Calculated properties

crystal  space group  case  functional  result
Rh$_{3}$In  No. 221  -  WC  density of states within about 0.2 eV of the Fermi energy 1.174 states/eV per atom; Fermi velocity averaged over the Fermi surface 2.875 10⁵ m/s
MoGe  No. 63  in the unit cell of MoSi  hybrid DFT (HSE06)  density of states within about 0.2 eV of the Fermi energy 0.359 states/eV per atom; Fermi velocity averaged over the Fermi surface 4.416 10⁵ m/s
CuGeP2  I-42d  -1% biaxial strain in the (001) plane  r²SCAN+rVV10  density of states within about 0.2 eV of the Fermi energy 0.483 states/eV per atom
iron monosilicide (FeSi)  No. 191  -  DFT (r2SCAN)  density of states within about 0.2 eV of the Fermi energy 0.527 states/eV per atom; largest local magnetic moment (spin contribution) 1.547 μB
Au$_{6}$In  No. 123  in the unit cell of Au$_{6}$Ag  DFT (r2SCAN)  density of states within about 0.2 eV of the Fermi energy 0.305 states/eV per atom
SiGe$_{4}$C  No. 156  +0.75% uniaxial strain parallel to [1$\bar{1}$00]  OFR2  density of states within about 0.2 eV of the Fermi energy 0.078 states/eV per atom
Ti$_{6}$C  No. 65  in the unit cell of Ti$_{6}$O  PBEsol+U  density of states within about 0.2 eV of the Fermi energy 0.785 states/eV per atom
CoGa2  P4/mmm  -1% biaxial strain in the (110) plane  rMGGAC  density of states within about 0.2 eV of the Fermi energy 0.513 states/eV per atom; Fermi velocity averaged over the Fermi surface 5.519 10⁵ m/s
W$_{2}$Nb$_{2}$CN  No. 156  -  DFT (r2SCAN)  density of states within about 0.2 eV of the Fermi energy 0.478 states/eV per atom
SrCuAg  No. 187  -  optB88-vdW  density of states within about 0.2 eV of the Fermi energy 0.393 states/eV per atom; polycrystalline shear modulus in the Voigt-Reuss-Hill approximation 19.58 GPa; Hill Young's modulus E$_{H}$ 51.18 GPa; elastic modulus C$_{11}$ 82.59 GPa; elastic modulus C$_{12}$ 46.00 GPa; elastic modulus C$_{13}$ 28.80 GPa
ZrTiPbN$_{2}$  No. 63  in the unit cell of ZrTiPbO$_{2}$  optB88-vdW  density of states within about 0.2 eV of the Fermi energy 0.407 states/eV per atom
Ga$_{4}$NP$_{2}$As  No. 38  -  DFT (r2SCAN)  density of states within about 0.2 eV of the Fermi energy 0.060 states/eV per atom
Ca2Au  Cmce  -1% uniaxial strain along [100]  r²SCAN+SOC  density of states within about 0.2 eV of the Fermi energy 0.772 states/eV per atom
TiIr  No. 63  -  DFT (PBEsol)  density of states within about 0.2 eV of the Fermi energy 0.870 states/eV per atom; polycrystalline shear modulus in the Voigt-Reuss-Hill approximation 87.11 GPa; Hill Young's modulus E$_{H}$ 233.9 GPa; polycrystalline Poisson's ratio ν (Hill average) 0.343; speed of sound (longitudinal, polycrystalline) 5.162 km/s; isotropic aggregate V$_{S}$ 2.525 km/s
V2CSn MAX phase  P63/mmc  -  LAK  density of states within about 0.2 eV of the Fermi energy 0.653 states/eV per atom
silicon monoarsenide (SiAs)  No. 107  -  DFT (r2SCAN)  density of states within about 0.2 eV of the Fermi energy 0.194 states/eV per atom; Fermi velocity averaged over the Fermi surface 15.69 10⁵ m/s; orientationally averaged unscreened plasma frequency 8.101 eV; Drude plasma frequency for light polarized in the basal plane 9.671 eV; c-axis unscreened plasma energy 3.133 eV; mean ρ$_{0}$ × λ over crystal directions 11.61 10⁻¹⁶ Ω m²